Calculated properties

crystal; space group; theory; bulk modulus [GPa]
Lu5Pt6Ti; Amm2; r²SCAN; 130
Si10Ta2W3; C2/m; r²SCAN; 216
BrCs2NO3; Pnma; r2SCAN+rVV10; 18
2H-VS2; P63/mmc; r2SCAN+rVV10; 49
Al2Ca3Ge3O12 garnet; -; r²SCAN; 155
Mg5Sb12Sn6Zn; P1; r²SCAN; 42
MgCoB4; Pbam; r²SCAN; 211
C2NTi3; Immm; r²SCAN; 276